Simulation summary

Compound  Space group  Functional  Remark  Result
Mg4RhPtGe2  P-6m2  r²SCAN  -  interband ε2 (3 eV) 10; interband ε2 (5 eV) 8.4
rhombohedral Al$_7$Cu$_2$LaCa$_2$  No. 166  r²SCAN  -  electrons per atom (filled shells, Al 3p) 2.5; band centre from the Fermi level (filled shells, Al 3p) -2.99 eV
trigonal Au$_2$PdSb$_6$  No. 162  r²SCAN+rVV10  metallic, and in good metals electrons carry most of the heat  bulk over shear modulus 2.53; longitudinal sound speed 3.76 km/s; transverse sound speed 1.92 km/s; mean sound speed 2.15 km/s; Debye temperature 217 K; minimum lattice thermal conductivity 0.49 W/(m K)
orthorhombic Al$_4$CuRhSc$_2$  No. 38  r²SCAN  -  states at the Fermi level per eV per atom of its element (Sc 3d) 0.76; states at the Fermi level per eV per atom of its element (Rh 4d) 0.25; states at the Fermi level per eV per atom of its element (Cu 3d) 0.071; states at the Fermi level per eV per atom of its element (Al 3p) 0.28
Ca2ErUO6  R3  r²SCAN+U  -  electron density of states mass 7.2 m_e; effective density of conduction states at 300 K 4.8e+20 per cm³; distance to the next conduction band of its spin 0.00 eV; distance to the conduction bottom of the other spin 0.19 eV; hole density of states mass 37 m_e; effective density of valence states at 300 K 5.7e+21 per cm³
Rb3SrMg2Cl9  P-3m1  r²SCAN+rVV10 shifted to the HSE06 gap  -  refractive index at long wavelengths 1.65; electronic permittivity 2.72; refractive index at 589 nm 1.67; birefringence at long wavelengths 0.004; birefringence at 589 nm 0.004; Abbe number 50
tetragonal Ga$_2$Pd$_4$NiMg  No. 123  r²SCAN  -  mean Bader charge (Mg) 1.61 e; mean Bader charge (Ni) 0.12 e; mean Bader charge (Pd) -0.65 e; mean Bader charge (Ga) 0.44 e
orthorhombic Pd$_5$RhTi$_2$  No. 55  r²SCAN  -  mean Bader charge (Ti) 1.58 e; mean Bader charge (Rh) -0.58 e; mean Bader charge (Pd) -0.52 e